Simulation summary

- InGaPSb(11-20) (P3m1, no. 156), d_slab = 4.2 Å: r2SCAN meta-GGA calculated smallest valence-to-conduction band gap at the same k-point 1.721 eV
- BaCF(010) (C2/m, no. 12), d_slab = 6.5 Å: HISS calculated smallest valence-to-conduction band gap at the same k-point 4.488 eV
- ordered Sn0.5Ge0.5(0001) (P63/mmc, no. 194), 14.1-Å-thick slab passivated with hydrogen: HSEsol calculated smallest valence-to-conduction band gap at the same k-point 0.379 eV
- CdCN2 (R-3m), (11-20) surface, 5.3 Å film: HSE06 hybrid DFT calculated smallest valence-to-conduction band gap at the same k-point 3.326 eV
- GaAl4N5 (Immm): HISS calculated smallest valence-to-conduction band gap at the same k-point 5.699 eV, mh* (harmonic average over directions) 0.625 mₑ
- KMgSbCl6(11-20) (P312, no. 149), d_slab = 13.4 Å: HISS calculated smallest valence-to-conduction band gap at the same k-point 4.686 eV
- mercury indium lead chloride (HgIn2PbCl4) (C2/m, no. 12), (010) facet, d_slab = 6.5 Å: HSE06 hybrid DFT calculated smallest valence-to-conduction band gap at the same k-point 2.599 eV
- gallium bismuth telluride (GaBiTe2) (R-3m, no. 166): HSE06 hybrid DFT calculated smallest valence-to-conduction band gap at the same k-point 0.412 eV